First-principles data

trigonal ScGaN2 (P3m1), biaxially strained by +1.5% in the (11-20) plane by WC → calculated electronic band gap 2.11 eV